Calculated properties

r2SCAN meta-GGA predicts that the H_i defect in hexagonal Bi2Pd15Ca3 (P63/mmc) has a binding energy of one added H atom of 0.87 eV, a volume that one added H atom takes up of 3.0 Å³ and a change of the cell's net moment with one H atom added of 0.00 μB.
HSE06 hybrid DFT gives cubic MgCu12Ca3O16 (Fm-3) a calculated band gap of 2.32 eV.
r²SCAN+rVV10 predicts that monoclinic Ga7InO11F2 (C2/m) has a calculated least direct gap of 2.91 eV.
r²SCAN+U predicts that tetragonal Mg30CuSrO32 (P4/mmm) has a bulk modulus of 162 GPa.